{"compound": "HfTi2Nb2N5", "space_group": "R3m, #160", "system": "+2% uniaxial strain along [0001]", "method": "DFT (PBE)", "length of lattice vector a [angstrom]": 3.072, "unit-cell edge length c [angstrom]": 38.88, "crystallographic density D_x [g cm⁻³]": 8.309, "mean nearest-neighbour distance [angstrom]": 2.187, "minimum distance from Nb to its nearest neighbors [angstrom]": 2.214, "maximum distance from Nb to its first-shell neighbors [angstrom]": 2.235}